PbSrSn2O6 (P4/mmm) | SevenNet-0 (machine-learned potential) (remark: without LO-TO splitting) | maximum zone-center phonon frequency (no LO-TO splitting) 696 cm-1
ordered Sn0.2Si0.3Ge0.5 (Imm2, No. 44) | GFN1-xTB (tight binding) (remark: without LO-TO splitting) | maximum zone-center phonon frequency (no LO-TO splitting) 351 cm-1
LaYCu2Sb4 (P4mm, No. 99) | MACE-MPA-0 (machine-learned potential) (remark: without LO-TO splitting) | maximum zone-center phonon frequency (no LO-TO splitting) 161 cm-1
ZrTi2N3 (I4/mmm, No. 139), +1% biaxial strain in the (001) plane | PET-MAD-S 1.6 (machine-learned potential) (remark: without LO-TO splitting) | maximum zone-center phonon frequency (no LO-TO splitting) 573 cm-1